Computed values

BaCo2Sn2 (I4/mmm) / vdW-DF-cx (remark: doubtful: it includes the strain energy of another functional's geometry) / ΔE_f -0.20 eV per atom
TiSi₂S₆ (P-31m, no. 162) / MS1 / ΔE_f -0.62 eV per atom